One excess Cd atom in AlTi2C (P63/mmc) (on an Al site, having kicked out the Al atom) was studied in r2SCAN, where its μ(Cd) equals 0 μB, its trace of the relaxation volume tensor equals 16.4 Å3, its shortest Cd-Al interatomic distance equals 2.84 angstrom and its shortest Cd-Ti interatomic distance equals 2.85 angstrom.
Within optB86b-vdW, a bilayer of α-In2Se3-type Al2Se3 (fourfold side down) in AbBcA BcCaB stacking (sites lettered from the bottom, anions in capitals) (remark: not checked against measurements; rough, as the gap is nearly or fully closed; sensitive to the choice of valence shells) is found to have an interlayer spacing d (between the facing atomic planes) of 3.232 angstrom.
The Cr_Ir defect in IrO2 (P42/mnm) was studied in PBEsol on r2SCAN geometries (remark: not checked against measurements), where its defect formation energy of dissolved Cr, chemical potentials fixed by bulk Cr and bulk Ir equals -3.22 eV.
Within PBEsol on HSE06 geometries, the Hf_Ga–Li_Ga complex in β-Ga2O3 (C2/m) (charge 0, spin 1/2, on the Ga site with 6 O at a mean 2.00 Å and the Ga site with 6 O at a mean 2.00 Å, about C1 symmetry, nucleus: Ga with 4 O at 1.81 to 1.90 Å, 1.9 Å from the atom with the most spin) is found to have a C_Q(⁶⁹Ga) of 17.2 MHz and a Voronoi atomic spin population ρ of -0.003 electrons.
an Y adatom on Ru(0001) was studied in PBEsol (remark: the same calculation in r2SCAN+rVV10 missed its lab check on metal adatoms), where its adatom adsorption energy, E_ads = E(slab+atom) − E(slab) − E(atom) equals -6.367 eV.
The O_N–Si_N complex in β-Si3N4 (charge -1, spin 1/2, on the N site with 3 Si at a mean 1.74 Å and the N site with 3 Si at a mean 1.74 Å, about C1 symmetry, nucleus: Si with 3 N at 1.74 to 1.78 Å and 1 Si at 2.19 Å, 4.72 Å from the atom with the most spin) was studied in PBEsol on HSE06 geometries (remark: the isotropic part lacks core polarization), where its Si-29 contact hyperfine constant equals -227 MHz and its A_dip(²⁹Si) (A∥ = A_iso + 2A_dip) equals -14.4 MHz.
Within PBEsol, FE-phase HfO2 (Pca21) with [La] = 6.25% of cation sites, compensating [V_O] = 1.56% of O sites and the dopants filling consecutive cation c-planes one by one (fully relaxed (zero stress), Hf30La2O63 supercell, single ferroelectric domain, Voigt axes 1 ∥ long lattice vector and 3 ∥ P counted from fluorite) (remark: not checked against measurements) is found to have a C44 of 84 GPa, a C55 of 83 GPa and a C66 of 117 GPa.
A Zn atom (bonded to 4 O; 3.43 Å from the defect) at interstitial H (charge -1; as H on metal; nearest metals Zn at 1.9 Å, In at 1.9 Å, Zn at 1.9 Å, Zn at 3.2 Å and Zn at 3.2 Å) in a-In-Zn-O (cation ratio In:Zn = 1:2) was studied in r2SCAN (remark: such values missed their lab check; a learned potential made the glass; usually not the lowest form at this charge; includes a lasting rearrangement of the glass; the sign means little, as η is near 1), where its ⁶⁷Zn quadrupolar coupling constant C_Q equals -10.3 MHz and its EFG tensor asymmetry equals 0.98.
Ga on Al's site next to interstitial H in wurtzite AlN (P63mc) (charge 0, spin 1/2, about Cs symmetry, nucleus: Ga with 4 N at 1.94 to 1.95 Å, part of the defect, 2.46 Å from the atom with the most spin) was studied in r2SCAN on HSE06 geometries (remark: this charge is never the stable one; the sign means little, as η is near 1), where its C_Q(⁶⁹Ga) equals -3.17 MHz.
Within PBEsol on HSE06 geometries, the B_Si–Se_Si complex in Si (charge 0, spin 1/2, about Cs symmetry, nucleus: Si with 4 Si at 2.36 Å, 5.85 Å from the atom with the most spin, mean of 4 alike) (remark: probably depends on the cell's size; the isotropic part lacks core polarization) is found to have a Si-29 contact hyperfine constant of -15.4 MHz and an A_dip(²⁹Si) (A∥ = A_iso + 2A_dip) of -0.36 MHz.
Within ωB97M-V/SMD//B3LYP-D4 with no outer waters, the aqueous conversion of [Ti(NO3)(H2O)5]²⁺ (pentagonal bipyramidal, doublet, ligand bound by 2 O) to [Ti(NO3)(H2O)7]²⁺ (square antiprismatic, doublet, ligand bound by 1 O) (balanced by liquid water; ligand, in any protonation state: nitrate) (remark: not checked against measurements) is found to have a standard Gibbs energy change (ΔG°, 25 °C) of 40.2 kJ/mol.
the reaction Ni(EtCp)2(g) + 14 O2(g) → Ni(s) + 14 CO2(g) + 9 H2(g) was studied in RPBE//rev-vdW-DF2 (remark: this method missed its lab check, putting depositions too far uphill), where its E_elec(products) − E_elec(reactants) equals -54.84 eV, its free energy of reaction, ΔG_r, at 200 °C and a partial pressure of 1 bar for each gas equals -60.17 eV, its free energy of reaction, ΔG_r, at 300 °C and a partial pressure of 1 bar for each gas equals -61.02 eV and its free energy of reaction, ΔG_r, at 400 °C and a partial pressure of 1 bar for each gas equals -61.91 eV.
An F atom (bonded to C; F-C 1.30 Å; one of 2 alike) of intact adsorbed hexafluorobutadiene on clean (001) face of HfO2 in the monoclinic phase (adsorption density 0.95 nm⁻²) was studied in HSE06 ΔSCF on r2SCAN+rVV10 geometries (remark: not checked against measurements; the surface is metastable, as it has a lower form; at best metastable, as a reacted form is lower; a bond of the surface opens), where its E_B(F 1s) minus E_B of F bonded to C in gaseous C4F6 (F–C 1.31 Å) equals -0.76 eV.
The band of the umbrella of CH3 bonded to Si (3 modes per cell) at the reacting site after the step SiMe3(NMe2) → SiMe3* + NMe2* on adsorbate-free (-111) face of monoclinic-phase ZrO2 (cell area 1.3 nm²) was studied in r2SCAN+rVV10 (remark: not checked against measurements; the product may have lower forms), where its IR intensity per cell with the field normal to the surface equals 14 km/mol.
Within r2SCAN, an In atom (bonded to 5 O; 2.36 Å from the defect) at an O vacancy (charge +2; the missing O was bonded to 1 In, 1 Ga and 2 Zn; nearest metals Zn at 1.5 Å, Ga at 2.3 Å, In at 2.4 Å, Ga at 3.2 Å and Zn at 3.3 Å) in InGaZnO4 in a low-density amorphous state at 5.53 g/cm³ (remark: not checked against measurements; a learned potential made the glass; without the cell's charged background, about 0.2 eV higher per unit of positive charge; with the core hole its sign may differ) is found to have a ΔE_B(In 1s, initial state) with respect to the pristine-film In average of 0.27 eV and an In 1s binding energy shift in the initial-state approximation, relative to the same atom without the defect of 0.41 eV.
AlAs (F-43m) (under a constant hydrostatic pressure of 4 GPa, in tension along [100], other stresses relaxed, stress and strain counted from the hydrostatic state) was studied in r2SCAN (remark: past the first instability in r2SCAN), where its volume change at 27.5% tensile strain equals 12.9 %, its volume change at 30% tensile strain equals 14.2 %, its volume change at 32.5% tensile strain equals 14.4 % and its volume change at 35% tensile strain equals 14.0 %.